First-principles data

| compound | case | method | result |
|---|---|---|---|
| Rh(CH2CHCH2)3 + AlI3 → Rh(CH2CHCH2)2I + Al(CH2CHCH2)I2 ligand-exchange transition state in the gas phase | singlet path, step 1 of 2 | ωB97X-D3(BJ) | Rh-C internuclear distance for the bond broken in going from reactants to products 2.27 Å; rhodium-carbon bond order from Mayer analysis for the bond that the reaction breaks 1.01; Al-I internuclear distance for the bond broken in going from reactants to products 2.52 Å; aluminum-iodine bond order from Mayer analysis for the bond that the reaction breaks 1.00; rhodium–iodine distance for the bond that the reaction forms 3.93 Å; Mayer bond order of the Rh–I bond formed in the reaction 0.05 |
| the transition state of the gas-phase silylation Rh(CH2CHCH2)3 + Si2H6 → Rh(CH2CHCH2)2(SiH3) + SiH3CH2CHCH2 | singlet path | ωB97X-D3(BJ) | d(Rh–C) of the breaking bond 2.11 Å; Rh–C Mayer BO (bond being broken) 1.42; Si–Si distance of the bond being broken 3.09 Å; Mayer bond order (MBO) of the Si–Si bond being broken 0.10; interatomic distance R(Rh-Si) of the incipient bond 2.31 Å; Mayer bond order (MBO) of the Rh–Si bond being formed 0.85 |